VW3CN3 [P3m1] was studied in PBEsol, where its atomic volume equals 9.7 Å^3/atom.

Within r²SCAN, stannite Cu2ZnGeS4 [I-42m] is found to have an atomic volume of 18.5 Å^3/atom.

tetragonal ordered Co2Si0.5Ge0.5 [P4/mmm, tetragonal] was studied in PET-OMat-S (machine-learned potential), where its atomic volume equals 12.8 Å^3/atom.

orthorhombic AlGaNiRu [Pmmm, orthorhombic] was studied in r2SCAN+rVV10, where its atomic volume equals 12.5 Å^3/atom.